Formula	Case	Functional	Remark	Lower limit of lg(r_TiN(100)/r_SiO2) at 150 °C	Upper limit of log10 of the uptake rate on TiN(100) over that on SiO2 at 150 °C
bare TiN(100) versus amorphous SiO2 with 4.1 OH per nm²	initial uptake of tricarbonyl(trimethylenemethane)ruthenium after the inhibitor acetic acid (100 Pa; a full layer wherever it stays), precursor at 10 Pa	transition-state theory on optB88-vdW//r2SCAN+rVV10 (no better than guessing on published processes)	r2SCAN+rVV10 missed its lab check on sticking probabilities; first steps on ideal surfaces, not a film's selectivity; one patch of a glass that a learned potential made; the limits are for a further step that takes 1 s or no time; the reference surface relaxed to a lower form; the slab has a lower form; this approach missed its lab check on selectivity; uptake on SiO2 may be too high; uptake on TiN(100) may be too low	-23.3	-21.7